Within HSE06, N_C-Be_C in diamond (carbon) (ground-state configuration in each charge state) is found to have a relaxation volume (charge 0) of 3.2 Å³, a slope of the formation energy with tensile biaxial strain in the (001) plane (charge 0, minimum over orientations) of -209 meV/%, a slope of the formation energy with tensile biaxial strain in the (001) plane (charge 0, maximum over orientations) of -142 meV/%, a slope of the formation energy with tensile strain under uniaxial stress along [110] (charge 0, minimum over orientations) of -117 meV/% and a slope of the formation energy with tensile strain under uniaxial stress along [110] (charge 0, maximum over orientations) of -45 meV/%.
Within binary-encounter-Bethe (BEB) theory on Hartree-Fock orbitals with an ωB97M-V threshold, gaseous GeH3(NEt2) (name: (diethylamino)germane) (remark: this method missed its lab check) is found to have a peak total electron-impact ionization cross section of 17.3 Å².